Computed values

tetragonal SbSe3 (P4/mmm) by PET-OMAD-S (machine-learned potential) => bulk elastic modulus 75 GPa